formula	symmetry	case	method	remark	result
alpha-quartz GeO2	P3121	Cl on O's site	HSE	the host's gap may be too narrow; this method missed its lab check	(1+/1-) level relative to the valence band maximum 4.81 eV; (1+/1-) level's depth below the conduction band minimum 1.04 eV
gallium phosphide	F-43m	90-degree Shockley partial, Burgers vector 1/6⟨112⟩, line along ⟨110⟩, glide plane (111), core structure: glide set, with the single-period reconstruction, dipole array with cores 19 Å apart	r²SCAN	not checked against measurements; the cell has little or no gap, so it may not be converged	θ_min at the Ga core 96 deg; largest bond angle in the Ga core 136 deg
V_O+2H complex in a-InGaZnO (In:Ga:Zn = 1:2:1)	-	mean of the values at the individual sites	HSE	a learned potential made the glass; not checked against measurements	reaction energy per H for filling the vacancy from H2 gas (negative = favorable), charge state 0 when empty and 0 when filled, Fermi level at the CBM 0.14 eV; reaction energy per H for filling the vacancy from H2 gas (negative = favorable), charge state +2 when empty and 0 when filled, Fermi level at the CBM -0.10 eV
initially adsorbate-free β-Ga2O3(010) surface in a rearranged configuration, at an adsorbed HCl loading of 0.7/nm²	-	in-plane supercell area: 1.37 nm2	r²SCAN+rVV10	a rebuilt layer, which a real surface needn't reach	broken backbonds per supercell 2
filled Re3B-type V3PN	-	r2SCAN cell and atomic positions, with b > c > a	PBEsol + Boltzmann transport with a constant mean free path	the same calculation in r2SCAN missed its lab check	295 K ordinary Hall coeff. (low field, B along a, − for electrons, + for holes) -0.438 ×10⁻¹⁰ m³/C; weak-field ordinary Hall coefficient at 295 K with the magnetic field along the b axis -1.03 ×10⁻¹⁰ m³/C; normal Hall coefficient at 295 K in a weak magnetic field parallel to c (negative for n-type conduction) -2.57 ×10⁻¹⁰ m³/C; orientation-averaged normal Hall coefficient at 295 K (low field, negative for n-type conduction) -1.34 ×10⁻¹⁰ m³/C
β-Si3N4	P63/m	interstitial O, charge -1, spin 1/2, about Cs symmetry, nucleus: Si with 1 O at 1.76 Å and 4 N at 1.77 to 1.92 Å, 1.76 Å from the atom with the most spin	HSE	this charge is never the stable one; the isotropic part lacks core polarization	²⁹Si isotropic hyperfine coupling constant 28.5 MHz; anisotropic ²⁹Si hyperfine constant b (A∥ = a + 2b) -0.51 MHz
pristine (010) facet of Pnma NiSi (smallest lattice constant b)	-	C atom (in CF2; bonded to 2 F, and to 2 Si of the surface) of reacted CF3 (split into CF2 (on Si) and F (on Si)), adsorbed at an areal density of 0.89/nm²	r²SCAN+rVV10	the thin slab distorts; the surface is metastable, as it has a lower form; other products may be lower	C-F bond length (min) 1.35 Å; maximum bond distance r_max(C–F) 1.41 Å; d_min(C_ads–Si_surf) 1.99 Å; longest C–Si(surf) bond length 2.01 Å; Δz above the uppermost heavy atom of the adsorbate-free surface 1.3 Å
the aqueous half-reaction [VO(OH)(H2O)4]²⁺ + e⁻ ⇌ [VO(OH)(H2O)4]⁺	-	-	PBE0-D3(BJ)/SMD//B3LYP-D4 with no outer waters and a literature proton hydration energy	the same calculation in ωB97M-V/SMD missed its lab check; the method's mean absolute error on like measurements is 0.38 V	standard half-cell reduction potential versus SHE 1.63 V
amorphous InGaZnO4	-	O atom (bonded to 1 In and 2 Ga; 3.20 Å from the defect) at interstitial H (charge +1; as a hydroxyl; nearest metals Zn at 2.2 Å, Ga at 2.4 Å, In at 2.7 Å, Ga at 2.8 Å and In at 2.9 Å)	r²SCAN	not checked against measurements; a learned potential made the glass; without the cell's charged background, about 0.2 eV higher per unit of positive charge; with the core hole its sign may differ	initial-state O 1s core-level shift (CLS) from the mean O binding energy in the defect-free film -0.10 eV; O 1s binding energy shift in the initial-state approximation, relative to the same atom without the defect 0.19 eV
an isolated pair of neutral Li and Br atoms	-	lowest electronic state found, classical scattering by the repulsive part of the potential, Br striking Li at rest, by laboratory energy	scalar-relativistic r²SCAN	not checked against measurements	nuclear stopping cross section at 1251 eV 345 eV Å²; nuclear stopping cross section at 3754 eV 518 eV Å²; nuclear stopping cross section at 12514 eV 692 eV Å²; nuclear stopping cross section at 37541 eV 764 eV Å²
gas-phase dissociative ionization e⁻ + GeCl3(StBu) → GeCl3 + StBu⁺ (rearranged) + 2 e⁻	-	-	PBE0-D3(BJ)//ωB97X-D3(BJ)	not checked against measurements	0 K thermochemical limit for the reaction 9.32 eV
gaseous 1,3-cyclohexadiene (chd)	-	C atom (bonded to H and 2 C; C-C 1.34 to 1.46 Å; one of 2 alike), molecule in vacuo	HSE06 ΔSCF on r²SCAN+rVV10 geometries	-	C 1s CEBE (vs. vacuum, calibrated to one measured line) 290.25 eV; C 1s XPS peak shift in binding energy, referenced to C with 4 bonded H neighbours in CH4 vapour -0.59 eV
4-formula-unit SrTiO3 perovskite supercell with 1 La substituted for Sr and 1 Al for Ti	-	lowest in energy of the configurations sampled, (001) film biaxially strained by -1%, P2 structure, pseudocubic setting a ≤ b	DFT-LDA	not checked against measurements; for one orientation of the dopants; omits the quantum motion that keeps real SrTiO3 non-polar; includes local shifts around the defects	average polar shift of Ti in the a direction 0.000 Å; mean polar off-centring of titanium along the b axis 0.000 Å; avg. Ti polar shift ∥ c 0.005 Å; ionic polarization calculated from formal charges 0.5 μC/cm2
amorphous indium gallium zinc oxide with an atomic ratio of In:Ga:Zn = 2:1:1	-	O atom (neighbours Ga at 1.86 Å (which has 4 O), Ga at 1.94 Å (5 O), Ga at 2.13 Å (5 O), Zn at 2.17 Å (5 O); 3.79 Å from the defect) at an O vacancy holding one H (charge +1; as H on metal; the missing O was bonded to 1 In, 1 Ga and 2 Zn; nearest metals In at 1.9 Å, Zn at 2.0 Å, Zn at 2.1 Å, Ga at 2.2 Å and Ga at 3.6 Å)	HSE06 on r²SCAN geometries	such values missed their lab check; a learned potential made the glass	nuclear quadrupole coupling constant C_Q of ¹⁷O 3.90 MHz; quadrupolar asymmetry 0.30
amorphous indium gallium zinc oxide with an atomic ratio of In:Ga:Zn = 3:1:1	-	O atom (bonded to 3 In and 1 Ga; 2.78 Å from the defect) at an O vacancy holding one H (charge -1; as H on metal; the missing O was bonded to 2 In and 2 Zn; nearest metals Ga at 1.6 Å, In at 1.6 Å, Zn at 2.1 Å, Ga at 3.2 Å and Zn at 3.4 Å)	HSE06 on r²SCAN geometries	such values missed their lab check; a learned potential made the glass; it may ionize in a larger cell; metals trap two of the electrons, and in HSE06 such forms are almost never as stable as charge +1; the sign means little, as η is near 1	nuclear quadrupole coupling constant C_Q of ¹⁷O 1.28 MHz
bcc Mo(110) / 3 atomic planes of N-terminated rock-salt TiN(111) / hcp Ru(0001) junction	-	stack listed bottom to top, 14:12:15 surface unit cells, maximum strain 3.8%, twist between close-packed rows of successive crystals 0° then 19°	GGA-PBEsol	the same calculation in r2SCAN missed its lab check; an idealized interface	work of adhesion per unit area between the lower molybdenum crystal and TiN 5.96 J m⁻²; interface work of adhesion, TiN/top Ru 3.26 J m⁻²
amorphous Al2O3 with 7.2 OH per nm², carrying the product of Ru(dmbd)(CO)3 → Ru(dmbd)(CO)2* + CO	-	reaction Ru(dmbd)(CO)2* + H2 → Ru(dmbd)(CO)2(H2) (which leaves the surface), 1.11 nm² cell	r²SCAN+rVV10	not checked against measurements; one patch of a glass that a learned potential made; the slab has a lower form	energy barrier with respect to the adsorbed state 0.75 eV; ΔE‡ relative to the separated reactants 0.65 eV; energy of the adsorbed products relative to the separated reactants 0.16 eV; reaction energy including product desorption, relative to the separated reactants 0.96 eV; reaction energy for desorption of the gaseous product 0.80 eV
ReOBr + O channel of gas-phase ReO2Br dissociation	-	-	PBE0-D3(BJ)//ωB97X-D3(BJ)	not checked against measurements	bond dissociation energy at 0 K 6.64 eV
parallel bilayer of ZrS2 on H-MoTe2 sliding from AbA BcA to AbA CaB stacking	-	bottom-up stacking notation, uppercase anions, strained into a commensurate 1×1 cell	rev-vdW-DF2	not checked against measurements; rough, as the gap is nearly or fully closed; sensitive to the choice of valence shells	interlayer binding energy (in AbA BcA stacking) 22.87 meV/Å²; sliding barrier (out of AbA BcA stacking) 37.85 meV per unit cell; sliding barrier per area (out of AbA BcA stacking) 3.400 meV/Å²; energy barrier for sliding out of AbA CaB stacking 2.17 meV per unit cell; peak interlayer shear stress (out of AbA BcA stacking) 599 MPa
reaction Ru(tmm)(CO)3* → Ru(CH2C(CH)CH2)(CO)3* + H* on Al-terminated RuAl(100) precovered with 1.9 tmm per nm²	-	1.61 nm² cell, tmm: trimethylenemethane	harmonic transition-state theory on optB88-vdW//rev-vdW-DF2	the same calculation in rev-vdW-DF2 missed its lab check on clean surfaces' barriers; may be too fast, as any rise to the separated fragments isn't counted	log10 of the forward rate constant in s⁻¹ at 200 °C 2.1; log10 of the forward rate constant in s⁻¹ at 300 °C 4.0; log10 of the forward rate constant in s⁻¹ at 400 °C 5.3
GaN (wurtzite), La content 33.3% of cation sites	-	(0001)-oriented film at -1% biaxial strain, single Ga32La16N48 special quasirandom structure	r²SCAN+rVV10	not checked against measurements	clamped static relative permittivity perpendicular to the c axis 17.59; static k value along c at fixed strain 19.35
vacancy-compensated Dy-doped Hf0.5Zr0.5O2 in the antipolar Pbca structure, 18.8% Dy on cation sites, 4.69% V_O on O sites	-	zero external stress, random alloy modelled by one Hf13Zr13Dy6O61 SQS	r²SCAN+rVV10	the antipolar phase is strongly distorted; a more distorted form of the stress-free antipolar phase is lower	effective number of nearest neighbors of O 3.4; mean bond length around O 2.155 Å
amorphous indium-gallium oxide (3:1 In:Ga)	-	O atom (bonded to 4 In; 3.09 Å from the defect) at an O vacancy holding one H (charge +1; as H on metal; the missing O was bonded to 2 In and 2 Ga; nearest metals Ga at 2.0 Å, In at 2.1 Å, Ga at 2.3 Å, In at 2.7 Å and Ga at 3.3 Å)	r²SCAN	such values missed their lab check; a learned potential made the glass; the sign means little, as η is near 1	nuclear quadrupole coupling constant C_Q of ¹⁷O 1.42 MHz; quadrupolar asymmetry 0.95
first transition state for Si-O bond breaking in aqueous etching of SiO2 (cluster model Si(OSiH3)2(OH)-OSiH3, H2O attack assisted by H2SO4)	-	3 further explicit waters, etchant at 1 mol/L, its parts already together, associative path; at this point: Si-O forms	ωB97M-V/SMD//B3LYP-D4	-	Wiberg bond order (WBO) of the silicon–oxygen bond to the leaving group 0.59; IAO atomic charge at the Si centre 1.89 e; net atomic charge of the leaving O from IAO population analysis -0.99 e; Si-O Wiberg bond order (forming bond) 0.22
aqueous reaction of H2O2 with GeH2(OH)-GeH3 (a model cluster for germanium) that oxidizes the Ge–Ge bond	-	stepwise oxidative pathway, 1 M etchant, 3 added explicit waters	r²SCAN-D4/SMD//B3LYP-D4	this method missed its lab check; ωB97M-V's barriers for Ge and SiGe are far above those from measured etch rates	ΔG‡ at 25 °C (maximum rise in G from the reactants or any prior minimum) 104.5 kJ/mol; log₁₀(k_TST/s⁻¹) per bond (25 °C, [etchant] = 1 M) -5.5
monoclinic (P21/c) ZrO2 with Ge on 6.25% of the cation sites	-	stress-free, one quasi-random Zr30Ge2O64 cell	r²SCAN	not checked against measurements	mean electronic dielectric constant 4.81
the gas-phase ion-pair formation e⁻ + IrI → Ir⁺ + I⁻ + e⁻	-	-	PBE0-D3(BJ)//ωB97X-D3(BJ)	not checked against measurements; a ground state's spin is unsure	0 K thermochemical limit for the reaction 8.49 eV
amorphous SiO2 with 4.1 OH per nm²	-	reaction OH* + CF3COOH → O2CCF3* + H2O, 1.45 nm² cell, gas at 10 Pa	transition-state theory on optB88-vdW//r²SCAN+rVV10	not checked against measurements; one patch of a glass that a learned potential made; the slab has a lower form	k_B T² d ln k_des/dT for the gaseous product at 250 °C 0.55 eV; common logarithm of k_des in s⁻¹ for the volatile product at 250 °C 10.4
an O vacancy near the interface of SiO2 on the polar faces of 4H-SiC	-	2.6 Å into the amorphous SiO2 from interface 1, the Si face, (0001), of 4H-SiC against SiO2, at a site bonded to 2 Si	HSE	one site in one model; the carrier is trapped on other atoms nearby	spin-only total magnetic moment of the supercell, charge state +1 1 μB; shortest Si···Si separation across the vacancy, charge state +1 2.41 Å; maximum on-site spin moment from Hirshfeld partitioning, on C, charge state +1 0.64 μB
gas-phase reaction GeH3(NEt2) → GeH2 + HNEt2	-	-	transition-state theory on CCSD(T)//PBE0-D3(BJ)	not checked against measurements	log10 of the high-pressure-limit rate constant in s⁻¹ at 200 °C -10.3; log10 of the high-pressure-limit rate constant in s⁻¹ at 300 °C -6.2; log10 of the high-pressure-limit rate constant in s⁻¹ at 400 °C -3.2
the gas-phase reaction Hf(CH3)2Cp2 + SiH(OSiH3)3 → Hf(Si(OSiH3)3)(CH3)2Cp + CpH	-	second reactant: a molecular model of a hydride; surface modeled: silica	transition-state theory with Eckart tunneling on ωB97M-V//ωB97X-D3(BJ)	not checked against measurements	log10 of the high-pressure-limit rate constant (cm³ molecule⁻¹ s⁻¹) at 100 °C -51.1; log10 of the high-pressure-limit rate constant (cm³ molecule⁻¹ s⁻¹) at 200 °C -44.1; log10 of the high-pressure-limit rate constant (cm³ molecule⁻¹ s⁻¹) at 300 °C -39.4; log10 of the high-pressure-limit rate constant (cm³ molecule⁻¹ s⁻¹) at 400 °C -36.2
cleavage of a bond to Cl in SiCl2N(C(CH3)(NCH3))(CH3)* forming SiClN(C(CH3)(NCH3))(CH3)* and Cl* on CoSi(100) terminated by a mixed Co/Si layer	-	-	r²SCAN+rVV10//rev-vdW-DF2	the same calculation in rev-vdW-DF2 missed its lab check; the slab's lower magnetic state isn't used	barrier height from the adsorbed reactant to the transition state 0.77 eV